compound, symmetry, functional, largest longitudinal e [C/m²], largest longitudinal d [pC/N], largest shear d [pC/N], size of hydrostatic d [pC/N], largest longitudinal g [mV m/N], largest thickness coupling k2 [%]
hexagonal In₂S₃, "P6₁, #169", r2SCAN+rVV10 and r2SCAN, 0.37, 10.3, 10.1, 6.2, 80.8, 2.5